| compound | space group | system | theory | remark | result |
|---|---|---|---|---|---|
| InGaO | P2$_{1}$/c | - | r²SCAN | - | volume 19.2 Å³/atom |
| Ca$_{2}$CuTaO$_{6}$(011) surface | P2$_{1}$/c | - | r²SCAN | - | surface energy 1.38 J/m2 |
| W4MnSi2 | Cmmm | - | r²SCAN | - | volume 13.9 Å³/atom |
| Ca3CSe | P-3m1 | - | r²SCAN | - | density 2.42 g/cm³; energy above competing phases 121 meV/atom; cohesive energy 4.18 eV/atom; states at Fermi level 0.27 per eV per atom |
| Fe$_{17}$Ti$_{7}$O$_{32}$ | P1 | - | r2SCAN+U | - | formation energy -2.17 eV/atom |
| Mg$_{5}$Cd$_{2}$Fe$_{2}$S$_{10}$ | P$\bar{3}$m1 | - | HSE06 | - | calculated least direct gap 1.33 eV |
| MnAlZrO$_{5}$ | Cc | - | r2SCAN+U | the magnetic order is undecided | net magnetic moment 0.09 μB/atom |
| OsSb2O6 | C2/c | (110) surface | r²SCAN | may be polar | surface energy 0.87 J/m2 |